| compound | case | method | remark | result |
|---|---|---|---|---|
| SiH₃ adsorbate on a hydroxylated α-Al₂O₃(0001) surface with a bridging OH coverage of 15.3 per nm² | adsorbed without dissociation, 0.73/nm² | r2SCAN+rVV10 | - | net Bader charge on the adsorbate 0.00 e; vacuum level shift on adsorption 0.17 eV; magnitude of the adsorbate's Hirshfeld spin moment 0.92 μB |
| TiCl₄ on an unpassivated rutile GeO₂(110) surface | adsorbed without dissociation, 0.93/nm² | r2SCAN+rVV10 | partly dissociated, with a bond stretched by over 18%; at best metastable, as a reacted form is lower in r2SCAN+rVV10 | net Bader charge on the adsorbate 0.09 e; vacuum level shift on adsorption 0.15 eV |
| MoO2Cl2 adsorbed on Si0.5Ge0.5(100)-(2×1), with one H on each dimer atom | coverage 0.82 per nm², intact | r2SCAN+rVV10 | one random arrangement of the alloy; at best metastable, as a reacted form is lower in r2SCAN+rVV10 | net Bader charge on the adsorbate -0.08 e; vacuum level shift on adsorption 0.09 eV |
| Al(C₂H₅)₂ adsorbed on the Al-terminated RuAl(100) surface | - | rev-vdW-DF2 | - | net Bader charge on the adsorbate 0.29 e; work function change on adsorption (one adsorbate per 1.07 nm²) -0.06 eV; highest harmonic wavenumber of the adsorbate 2976 cm-1 |
| cyclo[C(CH₂CH₃)(SiCl)CHCHCHCH]* on Ni/Si-terminated NiSi(111) | - | rev-vdW-DF2 | the surface itself rearranges; some starts fell apart, so it may be short-lived | net Bader charge on the adsorbate -1.11 e; work function change on adsorption (one adsorbate per 1.16 nm²) -0.34 eV; highest harmonic wavenumber of the adsorbate 3104 cm-1 |
| Mo(CO)₆ adsorbed on silicon (100)-(2×1) terminated with one Cl per dimer atom | adsorbed without dissociation, 0.85/nm² | r2SCAN+rVV10 | - | net Bader charge on the adsorbate -0.01 e; vacuum level shift on adsorption 0.01 eV |
| acetylacetone (enol) adsorbed on α-cristobalite SiO2(101) with 4.9 Si-CH3 per nm² | adsorbed without dissociation, 0.61/nm² | r2SCAN+rVV10 | at best metastable, as a reacted form is lower in r2SCAN+rVV10 | net Bader charge on the adsorbate 0.00 e; vacuum level shift on adsorption -0.45 eV |
| dicobalt hexacarbonyl tert-butylacetylene adsorbed on β-Si3N4(0001) with 6.0 OH and 6.0 NH per nm² | adsorbed without dissociation, 0.67/nm² | r2SCAN+rVV10 | the surface is metastable, as it has a lower form | net Bader charge on the adsorbate 0.00 e; vacuum level shift on adsorption -0.05 eV |
| CH₃N(CH₂)CH₃ on Al-terminated γ-TiAl(110) | - | rev-vdW-DF2 | - | net Bader charge on the adsorbate -0.83 e; work function change on adsorption (one adsorbate per 1.37 nm²) -0.54 eV; highest harmonic wavenumber of the adsorbate 3022 cm-1 |
| ZrCl₄ on clean GaAs(110) | adsorbed without dissociation, 0.74/nm² | r2SCAN+rVV10 | - | net Bader charge on the adsorbate -0.13 e; vacuum level shift on adsorption 0.47 eV |
| SiH3(NMe2) adsorbed on amorphous HfO2 with 6.7 OH per nm² | adsorbed without dissociation, 0.84/nm² | r2SCAN+rVV10 | one small patch, and a learned potential made the glass | net Bader charge on the adsorbate 0.03 e; vacuum level shift on adsorption -0.24 eV |
| Ta(NH) adsorbed on N-terminated ε-TaN(10-11) | - | rev-vdW-DF2 | - | net Bader charge on the adsorbate -0.28 e; work function change on adsorption (one adsorbate per 1.12 nm²) -0.53 eV; highest harmonic wavenumber of the adsorbate 3322 cm-1 |
| Ti(C₆H₆)(NH₃) on the N/Ti-terminated (100) surface of TiN | - | rev-vdW-DF2 | - | net Bader charge on the adsorbate 0.26 e; work function change on adsorption (one adsorbate per 1.07 nm²) -0.13 eV; highest harmonic wavenumber of the adsorbate 3424 cm-1 |
| SiMe3(NMe2) adsorbed on bare In0.5Ga0.5As(110) | adsorbed without dissociation, 0.69/nm² | r2SCAN+rVV10 | the alloy is an ordered stand-in | net Bader charge on the adsorbate 0.05 e; vacuum level shift on adsorption -0.85 eV |
| Al(CH₃O)I adsorbed on the Al-terminated Al₃Ta(110) surface | - | rev-vdW-DF2 | - | net Bader charge on the adsorbate -0.40 e; work function change on adsorption (one adsorbate per 1.4 nm²) -0.12 eV; highest harmonic wavenumber of the adsorbate 3030 cm-1 |
| H2O adsorbed on fluorinated MgO(111), with 13.1 bridging F per nm² | coverage 1.09 per nm², intact | r2SCAN+rVV10 | - | net Bader charge on the adsorbate 0.01 e; vacuum level shift on adsorption 0.00 eV |